Computed values

monoclinic Hg₂Cs₂I₅Br (C2) | HSE | calculated smallest direct band-gap energy Eg,dir: 3.01 eV
orthorhombic barium thioaluminate (Ama2) | an optimally tuned hybrid with spin-orbit coupling | calculated bandgap: 5.7 eV [experiment: BaAl2S4 (cubic, Pa-3): band gap 4.1 eV]
hexagonal gadolinium chloride (P6₃/mmc) | r²SCAN | density ρ: 4.83 g/cc | energy above the lowest-energy combination of other phases: 233 meV per atom | E_coh: 4.35 eV per atom [experiment: GdCl3 (P63/m): density 4.62 g/cm³ (288 to 298 K)]
rhombohedral SnGaCo₃S₂ (R-3m) | GGA-PBE | average volume per atom: 15 Å³ per atom